## amorphous InGaZnO4 (cooled at 270 K/ps), In atom (neighbours O at 2.07, 2.08, 2.09, 2.16 and 2.57 Å; nearest metal Zn at 3.03 Å; 3.21 Å from the defect) at interstitial H (charge +1; as a hydroxyl; nearest metals Ga at 2.3 Å, Ga at 2.5 Å, In at 3.2 Å, Ga at 3.4 Å and In at 3.5 Å)
r²SCAN results
remark: not checked against measurements; a learned potential made the glass; includes a lasting rearrangement of the glass; without the cell's charged background, about 0.2 eV higher per unit of positive charge; with the core hole its sign may differ
initial-state In 1s binding-energy shift (relative to its element's mean in the defect-free film): 0.72 eV
initial-state In 1s binding-energy shift (relative to the same atom without the defect): 0.38 eV

## hydroxylated low-quartz SiO$_{2}$(0001) with 9.7 geminal Si-OH per nm², etch step (*O)2Si(OH)2 + HF(g) + H2O(g) → (*O)SiF(OH)2 + *OH + H2O(g) (HF breaking the Si-O back bond, with H2O as the proton's relay), 1.44 nm² cell
ωB97M-V//r2SCAN+rVV10 results
remark: not checked against measurements; a better way to the gas may need less
desorption energy of the gaseous product: 0.57 eV

## H$_{2}$* → 2 H* on O-precovered Ru(0001) (11.8 O/nm²), 1.02 nm² cell
optB88-vdW//rev-vdW-DF2 results
remark: the same calculation in rev-vdW-DF2 missed its lab check on clean surfaces' barriers; a stray imaginary mode, so a lower structure may lie near
activation barrier from the adsorbed reactant: 0.40 eV